Compound & Space group & Functional & Shear modulus [GPa] & Young's modulus [GPa] & Poisson ratio & Density [g/cm³] & Hydrostatic bulk modulus [GPa] & Universal anisotropy index \\
\hline
monoclinic CuGa$_{2}$(SeO$_{3}$)$_{4}$ & P2$_{1}$/c & r2SCAN+rVV10 & 19.3 & 47.8 & 0.23 & 4.61 & 28.6 & 0.46 \\